Simulation summary

Q: What does RPBE//rev-vdW-DF2 give for the reaction O2* → 2 O* on Ir(111) precovered with 1.2 (Cp) per nm² (1.61 nm² cell) (remark: not checked against measurements)?
A: The surface reaction energy ΔE, each adsorbate in its own cell is -2.17 eV.

Q: What does HSE06 on r²SCAN geometries give for GaP (F-43m) with Sn on 3.12% of the Ga sites (7.7×10²⁰ cm⁻³) (periodic array of neutral dopants, at the undoped r2SCAN lattice, no spin-orbit coupling) (remark: not checked against measurements; the sampled k-points may miss some valleys)?
A: The height of the Fermi level above the conduction band bottom is 0.224 eV.

Task: estimate the binary-encounter-Bethe (BEB) theory on G0W0 levels//ωB97X-D3(BJ) result for gaseous ReMe4 (name: tetramethylrhenium) (remark: not checked against measurements).
Answer: 50 eV total electron ionisation (EI) cross-section 21.1 Å², 70 eV total electron ionisation (EI) cross-section 21.7 Å², 100 eV total electron ionisation (EI) cross-section 20.7 Å², 200 eV total electron ionisation (EI) cross-section 16.0 Å², 500 eV total electron ionisation (EI) cross-section 9.19 Å² and 1000 eV total electron ionisation (EI) cross-section 5.52 Å²

Task: estimate the r2SCAN result for Cl on O's site next to Ga on Al's site in α-Al2O3 (R-3c) (charge -1, atom: Cl with 3 Al at 2.13 to 2.23 Å, 1 Ga at 2.55 Å and 4 O at 2.69 to 2.74 Å, part of the defect).
Answer: ground-state q_Bader(Cl) -0.90 e

Task: estimate the ωB97M-V/C-PCM//B3LYP-D4 result for the aqueous cleavage of the Si-C bond of Si(OH)F2-CH3 (a cluster model of a low-k organosilicate) by H3PO4 (3 further explicit waters, etchant at 1 mol/L, associative path) (remark: this method missed its lab check).
Answer: relative Gibbs energy of the pre-reactive complex (25 °C, separated reactants as zero) 16.0 kJ/mol, ΔG_TS1 relative to the sum of the isolated reactants (Si–O bond making, T = 25 °C) 40.9 kJ/mol, ΔG of the adduct intermediate with respect to the separate reactants at 25 °C 35.1 kJ/mol, free energy of the second transition state (Si–C bond breaking, 2 hydrogen transfers) with respect to the isolated reactants at 25 °C 169.0 kJ/mol and G(product complex) − G(separated reactants) at 25 °C -47.9 kJ/mol

Q: What does DD-PBE0 on HSE06 geometries give for Nb on Hf's site next to Si on Hf's site in monoclinic HfO2 (P21/c) (charge 0, spin 1/2, about C1 symmetry, nucleus: Hf with 7 O at 2.05 to 2.25 Å, 3.42 Å from the atom with the most spin) (remark: hardly checked against measurements for such a metal; the isotropic part lacks core polarization)?
A: The ¹⁷⁷Hf Fermi contact hyperfine interaction is 12.6 MHz and the ¹⁷⁷Hf anisotropic hyperfine parameter b (A∥ = a + 2b) is -0.28 MHz.

Q: What does B2GP-PLYP-D3(BJ)//ωB97X-D3(BJ) give for the gas-phase dissociative ionization e⁻ + PtCl2(cod) → PtCl2⁺ + cod + 2 e⁻ (cod: 1,5-cyclooctadiene) (remark: not checked against measurements)?
A: The thermodynamic threshold energy at 0 K is 14.19 eV.

Q: What does r²SCAN+rVV10 give for the reaction H2S(g) → SH* + H* (dissociative adsorption) at facing atoms of two dimer rows (bare Si and bare Si) on 2×1-reconstructed clean Si(001) (surface cell area 2.36 nm²) (remark: not checked against measurements; a state with two lone dangling bonds may have a lower, spin-polarized form)?
A: The energy of the product relative to the separated reactants is -2.49 eV.

Task: estimate the RPBE on r²SCAN geometries result for substitutional beryllium on an titanium site in a-Ti42C17N41 (arithmetic mean over sites) (remark: not checked against measurements; a learned potential made the glass; some hops differ from the host atom's; sites were chosen for an easy hop of the host's atom).
Answer: energy gained on bringing a Ti vacancy from far away to a neighbouring site 0.19 eV

Task: estimate the r2SCAN result for a Co dopant on a Hf site (Co_Hf) in tetragonal hafnium(IV) silicate (I41/amd, tetragonal) (net magnetization 5 μB (q = 0), 4 μB (q = -1)) (remark: such energies were too low in their lab check).
Answer: vertical transition energy for radiative electron capture, initial charge state 0 4.74 eV and vertical photoionization energy for hole emission from charge state 0 1.25 eV

Task: estimate the binary-encounter-Bethe (BEB) theory on G0W0 levels//ωB97X-D3(BJ) result for gaseous ZrF4(C2H4) (name: (ethylene)tetrafluorozirconium) (remark: not checked against measurements).
Answer: 12 eV total electron ionisation (EI) cross-section 0.0141 Å², 15 eV total electron ionisation (EI) cross-section 0.357 Å², 20 eV total electron ionisation (EI) cross-section 2.74 Å², 30 eV total electron ionisation (EI) cross-section 6.97 Å², 50 eV total electron ionisation (EI) cross-section 11.2 Å² and 70 eV total electron ionisation (EI) cross-section 12.9 Å²

Q: What does DD-r²SCAN give for a Pd dopant on a Zr site (Pd_Zr) in monoclinic zirconium oxide (total spin moment of 1 μB in the -1 charge state and 0 μB in the -2 charge state, with a metastable structure in the -2 charge state) (remark: a lower electronic state was found; such values missed their lab check)?
A: The PL band width W(0 K) for electron capture by the -1 state is 0.55 eV.